DFT results

DFT (PBEsol) predicts that Znᵢ in boron nitride in F-43m, #216 (charge-neutral) (remark: from a small supercell, whose images affect the defect strongly) has a smallest eigenvalue of the on-site force-constant matrix of Zn of 24.6 eV/Å², a Zn self-force constant in the principal direction of intermediate stiffness of 30.8 eV/Å² and a maximum principal value of the onsite force-constant tensor Φii of the zinc atom of 33.6 eV/Å².
HSE06 hybrid DFT predicts that Znᵢ in 4H-silicon carbide (polytype 4H, charge state 0) (remark: from a small supercell, whose images affect the defect strongly) has a smallest eigenvalue of the on-site force-constant matrix of Zn of 5.2 eV/Å², a Zn self-force constant in the principal direction of intermediate stiffness of 14.8 eV/Å² and a maximum principal value of the onsite force-constant tensor Φii of the zinc atom of 36.9 eV/Å².